Computed values

Rh5GaS8 (space group F222) | DFT-PBEsol | density of states within about 0.4 eV of the Fermi level 0.550 states/eV per atom
Ti3Pt (space group Pm-3n), Y substituting for Pt, 12.5% Y | HSEsol | density of states within about 0.4 eV of the Fermi level 0.746 states/eV per atom
Hf2NbC3 (space group P-3m1) | DFT (LDA) | density of states within about 0.4 eV of the Fermi level 0.257 states/eV per atom
MgMnCr4Se8 (space group F-43m), neutral Mg self-interstitial (Mg_i), 28-atom cell | DFT (r2SCAN) | net spin moment of the cell 36 μB | largest spin moment on one atom 4.287 μB
TiNb2Mo3(0 1 0) surface (space group Amm2), 4.6 Å film | DFT-PBEsol | surface energy 2.6 J/m2
LaSc2Zn (space group P4/mmm), neutral vacancy on the Zn sublattice (V_Zn), 32-atom cell, from the pure elements | DFT-PBEsol | formation energy 1.7 eV
CoCr2Se4 (space group C2/m) | DFT (r2SCAN) | shortest distance between two atoms 2.479 Å
Ta2WC3(1 1 0) surface (space group I4/mmm), 8.8 Å film | DFT (r2SCAN) | work function 3.8 eV
Sr2BeP2 (space group Cmc21), neutral Li in an interstitial position (Li_i), 30-atom cell | DFT (r2SCAN) | largest shift of a host atom 0.345 Å
Al8Si (space group I4/mmm) | hybrid DFT (HSE06) (remark: doubtful: it includes the strain energy of another functional's geometry) | formation energy 0.1 eV/atom
ordered Ge0.8Si0.2(1 0 1) surface (space group I41/amd), 11.8 Å film, hydrogen-capped | hybrid DFT (HSE06) | ionization energy 4.7 eV
TaNbCrRu, (110) film, about 11 Å thick, with Mn for the outermost Cr | DFT-PBEsol | work function 4.6 eV
Y2Co4Si3P (space group P4mm), neutral H in an interstitial position (H_i), 40-atom cell | DFT (LDA) | density of states within about 0.4 eV of the Fermi level 0.629 states/eV per atom | net spin moment of the cell 2.637 μB | largest spin moment on one atom 0.356 μB
HfTaB4(11-20) surface (space group P6/mmm), 9.3 Å film | r²SCAN+SOC | surface energy 2.8 J/m2
Ta6OsRu (space group P4/mmm) | optB86b-vdW | density of states within about 0.4 eV of the Fermi level 0.546 states/eV per atom | energy of mixing from Ta3Ru and Ta3Os in the P4/mmm structure -2.515 meV/atom
wurtzite ZnTe (space group P63mc), Mg substituting for Zn, 1 in 18 | PET-MAD-S 1.6+D3(BJ) (machine-learned potential) | substitution energy -0.9 eV
Au3Sb2 (space group Pbam), (010) surface, 16.8 Å film | DFT (LDA) | work function 4.9 eV
Ba4SnP(1 0 1) surface (space group P4/mmm), 18.2 Å film | SCAN+rVV10 | density of states within about 0.2 eV of the Fermi level 0.587 states/eV per atom
Mo4ReS5Se5 (space group P1), As-on-Se substitution (As_Se) (site 4 of 5), 1 in 10 | PBEsol+DMFT | largest lasting moment of a d shell in the paramagnet 0.068 μB | largest instantaneous moment of a d shell 1.757 μB
PtNi3Ge2 (space group P4mm), Pb-on-Ge substitution (Pb_Ge) (next to 5 Ni and 4 Pt), 1 in 8 | DFT (r2SCAN) | substitution energy 1.8 eV
ScAg2Zn (space group P4mm), neutral antisite Ag on the Sc sublattice (Ag_Sc), 32-atom cell, from the pure elements | DFT-PBEsol | formation energy 0.7 eV
Ca2AgAu3Ge2S4Se4 (space group P2) | hybrid DFT (HSE06) | volume 26 Å³/atom
CaCu2GeS4 (space group I-42m) | PET-OMat-S+D3(BJ) (machine-learned potential) | shear modulus (Hill average) 15.08 GPa | Young's modulus (Hill average) 41.73 GPa | elastic constant C11 114.3 GPa | elastic constant C12 73.53 GPa | elastic constant C13 59.56 GPa | elastic constant C33 49.85 GPa
NpPt3 (space group P63/mmc), neutral vacancy on the Pt sublattice (V_Pt) (site 1 of 2), 32-atom cell | DFT-PBEsol | mean outward shift of the defect site's first shell of neighbours -0.035 Å | largest shift of a host atom 0.151 Å
CsTlK2S2 (space group Pmn21) | optB88-vdW | hole mass (harmonic mean over directions) 1.216 m_e
Hf2S3(0 1 0) surface (space group C2/m), 5.3 Å film | hybrid DFT (HSE06) | calculated band gap 0.0 eV
Zr6FeGa2 (space group P-62m), Pb substituting for Ga, 1 in 6 | hybrid DFT (HSE06) | substitution energy 0.4 eV
Ge11Si (space group P31m), neutral Li in an interstitial position (Li_i), 72-atom cell | r²SCAN+D3(BJ)-ATM | calculated gap between filled and empty levels 0.000 eV
ZrTi4Co(1 1 0) surface (space group P4/mmm), 8.3 Å film | DFT-PBEsol | net magnetic moment 0.0 μB/atom
La3Pd2CuAl3 (space group P31m), Y substituting for La, 1 in 9 | HSEsol | density of states within about 0.4 eV of the Fermi level 0.429 states/eV per atom
Cu6BiO8 (space group Fm-3m), neutral Cu interstitial, 30-atom cell | hybrid DFT (HSE06) | density of states within about 0.4 eV of the Fermi level 0.408 states/eV per atom
ordered W0.2Mo0.8Rh (space group P4/mmm), Hf-on-Mo substitution (Hf_Mo) (site 2 of 2), 25% Hf | SCAN+rVV10 | density of states within about 0.4 eV of the Fermi level 0.627 states/eV per atom